Computed values

When rhombohedral TlScB [R-3m, rhombohedral] is calculated with DFT-r2SCAN, the formation energy is -0.48 eV per atom.
When orthorhombic Ag3Pd(110) surface [Cmmm, orthorhombic] (sites: 1) is calculated with RPA, on RPBE's structures, the adsorption energy of O in the RPA is 1.48 eV, the adsorption energy of OH in the RPA is 0.48 eV and the adsorption energy of O less that of OH in the RPA is 1.00 eV.
When monoclinic TlHg2Ca4KC16 [C2/m, monoclinic] is calculated with r²SCAN+rVV10, the share of the equilibrium shape on its main form of face is 66 %, the elongation of the equilibrium shape is 1.04 and the sphericity of the equilibrium shape is 0.66.
When RuTa4Te4 [Ibam] is calculated with DFT-r2SCAN, the calculated band gap is 0.00 eV.